Computed values

SnSi5 [Imm2], at 1.5 GPa by GFN1-xTB (tight binding) (remark: without LO-TO splitting) -> highest optical phonon frequency at Γ 493 cm⁻¹